Formula; Case; Theory; Remark; Result
amorphous multicomponent oxide with In, Ga and Zn cations in a mole ratio of 2:1:1; "Zn atom (bonded to 4 O; 3.88 Å from the defect) at an O vacancy (charge 0; the missing O was bonded to 4 In; nearest metals In at 1.7 Å, In at 1.9 Å, In at 2.4 Å, In at 2.7 Å and In at 3.6 Å)"; HSE06 on r2SCAN geometries; "such values missed their lab check; a learned potential made the glass"; zinc-67 quadrupolar coupling C_Q -15.3 MHz
non-crystalline InGaZnO4 formed by cooling at 3 kelvin per picosecond; Zn atom (bonded to 4 O at 1.94 to 2.09 Å), non-defective cell, melt-quench realization 7; HSE06 on r2SCAN geometries; "such values missed their lab check; a learned potential made the glass; the sign means little, as η is near 1"; zinc-67 quadrupolar coupling C_Q -18.2 MHz
amorphous Ga-Zn oxide (Ga:Zn = 1:5); "Zn atom (bonded to 3 O; 3.69 Å from the defect) at an O vacancy holding one H (charge -1; as H on metal; the missing O was bonded to 4 Zn; nearest metals Zn at 1.7 Å, Zn at 2.1 Å, Zn at 2.2 Å, Zn at 2.7 Å and Ga at 3.1 Å)"; LAK on r2SCAN geometries; "such values missed their lab check; a learned potential made the glass; it may ionize in a larger cell; metals trap two of the electrons, and in HSE06 such forms are almost never as stable as charge +1"; zinc-67 quadrupolar coupling C_Q 48.4 MHz
amorphous indium zinc oxide with an atomic In:Zn ratio of 1:1; "Zn atom (bonded to 4 O; 2.90 Å from the defect) at an O vacancy (charge +2; the missing O was bonded to 3 In; nearest metals In at 1.9 Å, In at 2.1 Å, In at 2.6 Å, Zn at 2.9 Å and Zn at 3.3 Å)"; HSE06 on r2SCAN geometries; "such values missed their lab check; a learned potential made the glass"; zinc-67 quadrupolar coupling C_Q 22.2 MHz
amorphous multicomponent oxide with In, Ga and Zn cations in a mole ratio of 1:1:2; Zn atom (bonded to 4 O at 1.92 to 2.05 Å), non-defective cell, melt-quench realization 5; HSE06 on r2SCAN geometries; "such values missed their lab check; a learned potential made the glass"; zinc-67 quadrupolar coupling C_Q -21.1 MHz
amorphous indium zinc oxide with an atomic In:Zn ratio of 1:3; Zn atom (bonded to 5 O at 2.02 to 2.36 Å), non-defective cell, melt-quench realization 2; LAK on r2SCAN geometries; "such values missed their lab check; a learned potential made the glass"; zinc-67 quadrupolar coupling C_Q 16.0 MHz
amorphous multicomponent oxide with In, Ga and Zn cations in a mole ratio of 1:3:6; "Zn atom (bonded to 4 O; 3.99 Å from the defect) at interstitial H (charge +1; as a hydroxyl; nearest metals Ga at 2.3 Å, Zn at 2.5 Å, In at 2.6 Å, In at 2.9 Å and Ga at 2.9 Å)"; r²SCAN; "such values missed their lab check; a learned potential made the glass"; "zinc-67 quadrupolar coupling C_Q 20.8 MHz; asymmetry parameter η of the electric field gradient tensor 0.68"
amorphous multicomponent oxide with In, Ga and Zn cations in a mole ratio of 5:1:3; "Zn atom (bonded to 4 O; to 5 O without the defect; 2.21 Å from the defect) at an O vacancy holding one H (charge +1; as H on metal; the missing O was bonded to 2 In and 1 Zn; nearest metals In at 2.1 Å, In at 2.1 Å, Zn at 2.2 Å, In at 3.2 Å and Zn at 3.2 Å)"; r²SCAN; "such values missed their lab check; a learned potential made the glass"; "zinc-67 quadrupolar coupling C_Q -26.3 MHz; asymmetry parameter η of the electric field gradient tensor 0.39"
amorphous multicomponent oxide with In, Ga and Zn cations in a mole ratio of 4:1:1; "Zn atom (bonded to 4 O; 2.44 Å from the defect) at an O vacancy holding two H (charge +2; as one H on metal and a hydroxyl; the missing O was bonded to 3 In and 1 Zn; nearest metals Zn at 1.9 Å, In at 2.1 Å, In at 2.2 Å, In at 2.4 Å and In at 3.6 Å)"; r²SCAN; "such values missed their lab check; a learned potential made the glass"; "zinc-67 quadrupolar coupling C_Q -18.1 MHz; asymmetry parameter η of the electric field gradient tensor 0.71"
amorphous multicomponent oxide with In, Ga and Zn cations in a mole ratio of 5:1:6; "Zn atom (bonded to 4 O; 3.24 Å from the defect) at an O vacancy (charge +2; the missing O was bonded to 2 In and 2 Zn; nearest metals Zn at 2.3 Å, In at 2.4 Å, Zn at 2.5 Å, In at 2.6 Å and Zn at 3.0 Å)"; r²SCAN; "such values missed their lab check; a learned potential made the glass"; "zinc-67 quadrupolar coupling C_Q 23.0 MHz; asymmetry parameter η of the electric field gradient tensor 0.36"
amorphous multicomponent oxide with In, Ga and Zn cations in a mole ratio of 3:1:1; Zn atom (bonded to 4 O at 1.92 to 2.00 Å), non-defective cell, melt-quench realization 1; HSE06 on r2SCAN geometries; "such values missed their lab check; a learned potential made the glass; the sign means little, as η is near 1"; zinc-67 quadrupolar coupling C_Q 10.1 MHz
amorphous indium zinc oxide with an atomic In:Zn ratio of 1:2; Zn atom (bonded to 4 O at 1.94 to 2.05 Å), non-defective cell, melt-quench realization 1; HSE06 on r2SCAN geometries; "such values missed their lab check; a learned potential made the glass"; zinc-67 quadrupolar coupling C_Q 20.2 MHz